r2SCAN+SOC run on LaY4P5 (Immm), (001) surface, 10.0 Å film finished: work function = 3.7 eV
r2SCAN+rVV10 run on (001)-oriented CoPd2 surface (I4/mmm), film 11.1 angstroms in thickness finished: work function = 4.8 eV
DFT-HSE06 run on Zr2InN (R-3m), (11-20) surface, 6.5 Å film finished: work function = 3.2 eV
SCAN+rVV10 run on (100)-oriented Ta4Mo3 surface (C2/m), film 10.1 angstroms in thickness finished: work function = 4.2 eV
DFT (LDA) run on (110)-oriented Ba3Ga4Si2 surface (C2/m), film 16.2 angstroms in thickness finished: work function = 3.3 eV
DFT-r2SCAN run on (100)-oriented YRh2Sn surface (I4/mmm), film 8.9 angstroms in thickness finished: work function = 3.6 eV
vdW-DF3-opt2 run on SrMg4 (I4/m), (101) surface, 12.8 Å film finished: work function = 3.6 eV
vdW-DF3-opt1 run on In3Se (R-3m), (11-20) surface, 7.8 Å film finished: work function = 4.2 eV
DFT-r2SCAN run on (111)-oriented NiCd3 surface (Pm-3m), film 9.5 angstroms in thickness finished: work function = 4.3 eV
r2SCAN+SOC run on (110)-oriented TaRu3Al2 surface (P4/mmm), film 4.3 angstroms in thickness finished: work function = 4.7 eV
DFT-r2SCAN run on CoIn2, (101)-oriented film, ≈8 Å thick, Co → Ni substitution at the outermost Co sites (remark: doubtful: the cells may be in different spin or electronic states, so their differences needn't come from the stated change) finished: work function = 4.5 eV
DFT-PBEsol run on Mn6FeCo5 (Immm), (001) surface, 5.9 Å film finished: work function = 4.9 eV
DFT-HSE06 run on La2CuSi2 (C2/m), (010) surface, 4.2 Å film finished: work function = 2.4 eV
DFT-PBEsol run on SrFeN2 (P21/c), (010) surface, 15.3 Å film finished: work function = 2.7 eV
N12-SX run on CaYIr, (110) film, about 7 Å thick, with La for the outermost Ca (remark: doubtful: this k-mesh is coarse for a metal) finished: work function = 2.9 eV
r2SCAN+rVV10 run on MnFeAs (P-62m), (10-10) surface, 16.1 Å film finished: work function = 4.3 eV